First-principles data

ordered Cd0.5Zn0.5S2 [P2_1/c]; HSEsol; volume 18.7 Å3/atom
Sb2SeSr4 [I-42d], (211) surface plane; r2SCAN+rVV10 (remark: perhaps lowered by a distortion); surface formation energy 0.72 J m-2
FeGa2O12P3 [Cmcm]; r2SCAN+U; heat of formation -2.32 eV/atom
AlAsBeKP [Imm2]; r2SCAN+rVV10; mass density 2.90 g/cm3; formation energy with respect to competing phases -7 meV atom⁻¹; atomisation energy per atom 3.66 eV/atom
GeH2Rb2 [P-1]; r²SCAN; volume 36.5 Å3/atom
CoH12IrY2 [R-3m]; Meep, on r2SCAN with the gap of HSE06; extinction ratio of the wire-grid polariser at a wavelength of 193 nm 35.2 dB; wire-grid transmission for the passed polarisation at 193 nm 24 %
NbO5V [Pnma]; r²SCAN; mass density 3.22 g/cm3; formation energy with respect to competing phases -35 meV atom⁻¹; atomisation energy per atom 6.33 eV/atom
GaVO4 [P212121]; HSE; computed band gap 5.02 eV
ScCuSi2As4 [I-4], (211) surface; r²SCAN (remark: perhaps lowered by a distortion); surface formation energy 0.74 J m-2
LiNbO5Ti [Cmc2_1]; r²SCAN; net magnetization 0.00 μB/atom
DyMg7 [Cmcm]; r²SCAN; volume 24.0 Å3/atom
LiRu2Si [Fm-3m], spin-orbit: if heavy; linear response in r2SCAN; electron-phonon coupling strength 0.77